First-principles data

We ran PBEsol on rhombohedral CdPbSSe (R3m, No. 160) and found that its theoretical lowest direct bandgap is 0.836 eV.